First-principles data

| Compound | Space group | observed | Theory | Result |
|---|---|---|---|---|
| antifluorite potassium hexachloroplatinate | No. 225 | formation enthalpy -1229.3 kJ/mol, or -1.4156 eV/atom (298 K) | r2SCAN+rVV10 | formation energy per atom -1.52 eV atom⁻¹ |
| Cr3Ru5As4 | No. 6 | - | PBE | magnetic moment per atom 0.17 μB/atom |